First-principles data

| Compound | Symmetry | System | Method | Result |
|---|---|---|---|---|
| cubic ScMgRuSb | F-43m | - | r2SCAN | shear modulus G 25 GPa; tensile modulus 70 GPa |
| InGaSe3 | Cc | wavelength: 470, thickness: 400, diameter: 20, bias: 0.8, gap: HSE06, bands: semilocal | AMSET (on r²SCAN's bands) | electron mobility in the photodiode 203.3 cm2/V·s; mobility μp of holes in the photodiode material 10.1 cm2/V·s |